Calculated properties

Within DFT-r2SCAN, an O atom (bonded to 1 In, 1 Ga and 2 Zn; 2.57 Å from the defect) at an O vacancy (charge 0; the missing O was bonded to 3 In and 1 Zn; nearest metals In at 1.7 Å, Zn at 2.0 Å, In at 2.5 Å, In at 2.9 Å and In at 2.9 Å) in low-density amorphous structure of InGaZnO$_{4}$ at 5.53 grams per cubic centimetre (remark: such values missed their lab check; a learned potential made the glass) is found to have a nuclear quadrupole coupling constant C_Q of ¹⁷O of -3.00 MHz and an EFG tensor asymmetry of 0.72.